Al vacancy near the interface of a Si<sub>3</sub>N<sub>4</sub> layer on the polar faces of Al<sub>0.25</sub>Ga<sub>0.75</sub>N, 5.8 Å from interface 1 toward the Al<sub>0.25</sub>Ga<sub>0.75</sub>N bulk, metal-polar (0001) Al<sub>0.25</sub>Ga<sub>0.75</sub>N/Si<sub>3</sub>N<sub>4</sub> boundary, bonds to 4 N by r²SCAN (remark: one site in one model; a metastable level in HSE06; the same calculation in HSE06 missed its lab check) -> (0/-2) charge transition level above the VBM of Al<sub>0.25</sub>Ga<sub>0.75</sub>N 1.18 eV
O interstitial defect near the Al<sub>2</sub>O<sub>3</sub>–Al<sub>0.25</sub>Ga<sub>0.75</sub>N(0001) interface, 0.9 Å into the amorphous Al2O3 from interface 1, the Ga face, (0001), of Al0.25Ga0.75N against Al2O3, bonded to 3 Al at charge +1, bonded to 3 Al at charge -2 by HISS (remark: one site in one model; a metastable level in HSE06; the same calculation in HSE06 missed its lab check) -> (-1/-2) charge transition level above the VBM of Al<sub>0.25</sub>Ga<sub>0.75</sub>N 1.82 eV
Ga dangling bond (backed by three N) with the Ga replaced by Ge, near the interface of SiO<sub>2</sub> on the polar faces of Al<sub>0.25</sub>Ga<sub>0.75</sub>N, cation-polar (0001) Al<sub>0.25</sub>Ga<sub>0.75</sub>N/SiO<sub>2</sub> interface #1, site 0.5 Å into Al<sub>0.25</sub>Ga<sub>0.75</sub>N by TASK (remark: one site in one model; includes a wider rearrangement of the stack; the same calculation in HSE06 missed its lab check) -> (+1/0) charge transition level above the VBM of Al<sub>0.25</sub>Ga<sub>0.75</sub>N 1.62 eV